CsKH2 (P3m1) by r2SCAN+rVV10 -> volumetric mass density 2.33 g/cm³, formation energy ΔE_cp relative to the most competing phases 89 meV atom⁻¹, cohesive energy (E_coh) 1.81 eV per atom
full-Heusler Fe2TiGe (Fm-3m) by r2SCAN -> volumetric mass density 8.18 g/cm³, cohesive energy (E_coh) 4.76 eV per atom
K2Sr8O9 (R-3m) by r2SCAN -> volumetric mass density 4.17 g/cm³, formation energy ΔE_cp relative to the most competing phases 31 meV atom⁻¹, cohesive energy (E_coh) 4.85 eV per atom, total DOS at the Fermi energy 0.11 per eV per atom
B₄O₅S (P2₁/m) by r2SCAN+rVV10 -> volumetric mass density 2.14 g/cm³, formation energy ΔE_cp relative to the most competing phases 97 meV atom⁻¹, cohesive energy (E_coh) 6.39 eV per atom
SrBi₂O₆ (P3̄1m) by r2SCAN+U -> volumetric mass density 6.92 g/cm³, formation energy ΔE_cp relative to the most competing phases 11 meV atom⁻¹
Cu₂NiO₃ (Cccm) by r2SCAN -> volumetric mass density 6.24 g/cm³, formation energy ΔE_cp relative to the most competing phases 21 meV atom⁻¹, cohesive energy (E_coh) 4.37 eV per atom
CoRhSi2 (P21) by r2SCAN -> volumetric mass density 7.68 g/cm³, formation energy ΔE_cp relative to the most competing phases 67 meV atom⁻¹, cohesive energy (E_coh) 5.47 eV per atom, total DOS at the Fermi energy 0.14 per eV per atom
Ba₂FeNbO₆ (Cmmm) by r2SCAN+U -> volumetric mass density 6.41 g/cm³, formation energy ΔE_cp relative to the most competing phases 10 meV atom⁻¹
La₂SbI₂ (R3̄m) by r2SCAN+D3 -> volumetric mass density 5.52 g/cm³, formation energy ΔE_cp relative to the most competing phases -49 meV atom⁻¹, total DOS at the Fermi energy 0.37 per eV per atom
PbBiO₂Cl (P4/mmm) by r2SCAN+rVV10 -> volumetric mass density 8.40 g/cm³, formation energy ΔE_cp relative to the most competing phases 14 meV atom⁻¹, cohesive energy (E_coh) 4.01 eV per atom [measured: PbBiO2Cl (perite, Cmcm): density = 8.16 g/cm³]
layered Li₂MnO₃ by r2SCAN -> volumetric mass density 3.95 g/cm³, formation energy ΔE_cp relative to the most competing phases -83 meV atom⁻¹, cohesive energy (E_coh) 4.74 eV per atom [measured: density = 3.9 g/cm³ (monoclinic)]
Hf₄GeSb₇ (Pm) by r2SCAN -> volumetric mass density 9.82 g/cm³, formation energy ΔE_cp relative to the most competing phases 6 meV atom⁻¹, cohesive energy (E_coh) 4.40 eV per atom, total DOS at the Fermi energy 0.29 per eV per atom